compound & system & functional & remark & result \\
\hline
α-cristobalite SiO2(101) surface with 4.9 NH2/nm² & reaction N-H* + WF6 → N-WF5* + HF (first ligand exchange), in-plane supercell area of 1.63 nm² & r²SCAN+rVV10 & the surface is metastable, as it has a lower form & change in the cell's outward dipole (after the step, with any gaseous product gone, from the surface before the step) -0.79 e Å \\
H-terminated diamond(100)-(2×1), one H per dimer atom & etch step (*C)2(*CH)CH + HCl(g) → (*C)2CHCl + *CH2 (HCl breaking the C-C dimer bond), simulation cell of 1.01 nm² & r²SCAN+rVV10 & - & change in the cell's outward dipole (with the products adsorbed, from the surface before the step) -0.25 e Å \\
H/Ge(110) at a coverage of one H on every top-layer Ge atom & etch step (*Ge)(*GeH)2Ge(OH) + H2O(g) + NH3(g) → (*Ge)(*GeH)Ge(OH)2 + *GeH2 + NH3(g) (H2O breaking the Ge-Ge chain bond, with NH3 as the proton's relay), simulation cell of 1.36 nm² & r²SCAN+rVV10 & - & change in the cell's outward dipole (at the transition state, from the surface before the step) 0.63 e Å; Hirshfeld charge of the reacting O atom (at the transition state) -0.30 e; Hirshfeld charge of the reacting N atom (at the transition state) -0.14 e; change in the cell's outward dipole (after the step, with any gaseous product gone, from the surface before the step) 0.00 e Å \\
clean (110) surface of InP & reaction Sb(CH3)3(g) → Sb(CH3)2* + CH3* (dissociative adsorption; Sb(CH3)2 goes to the P atom and CH3 to the In atom) at two bonded surface atoms (bare In and bare P), in-plane supercell area of 1.47 nm² & r²SCAN+rVV10 & - & change in the cell's outward dipole (at the transition state, from the surface before the step) 0.53 e Å; change in the cell's outward dipole (with the products adsorbed, from the surface before the step) 0.39 e Å \\
clean bixbyite-type In2O3(111) & etch step CF3I(g) → CF3 (on 1 O) + I (on 3 In) (CF3I breaking its C-I bond), simulation cell of 1.78 nm² & r²SCAN+rVV10 & - & change in the cell's outward dipole (with the products adsorbed, from the surface before the step) -0.27 e Å \\
Si(100)-(2×1), with one Br on each dimer atom & etch step (*Si)2(*SiBr)SiBr + HF(g) → (*Si)2SiBrF + *SiHBr (HF breaking the Si-Si dimer bond), 1.18 nm² cell & r²SCAN+rVV10 & - & change in the cell's outward dipole (at the transition state, from the surface before the step) 0.02 e Å; Hirshfeld charge of the reacting F atom (at the transition state) -0.08 e; Hirshfeld charge of the reacting H atom (at the transition state) 0.06 e; change in the cell's outward dipole (with the products adsorbed, from the surface before the step) -0.03 e Å \\
(10-10) surface of AlN, otherwise clean & reaction Al(CH3)2* → AlCH3* + CH3* (decomposition of an adsorbed fragment; the group's CH3 moves to a surface Al atom that is three or more bonds from its site, and its Al atom bonds to a surface N atom that is two bonds from its site) at two bonded surface atoms (Al-H and N-Al(CH3)2), in-plane supercell area of 1.23 nm² & r²SCAN+rVV10 & - & change in the cell's outward dipole (with the products adsorbed, from the surface before the step) 0.11 e Å \\
GaN(10-10), with one F on each top Ga and one H on each top N & etch step *GaF + *N + HF(g) + HF(g) → *GaF-F + *N-H + HF(g) (HF splitting its H-F bond over GaF and N, with a second HF as the proton's relay), 0.99 nm² cell & r²SCAN+rVV10 & - & change in the cell's outward dipole (after the step, with any gaseous product gone, from the surface before the step) -0.08 e Å \\